[r²SCAN+D3(BJ)] monoclinic zirconium titanium vanadium nitride (Zr2Ti3VN8) (Cm): density of states within about 0.4 eV of the Fermi level = 0.118 states/eV per atom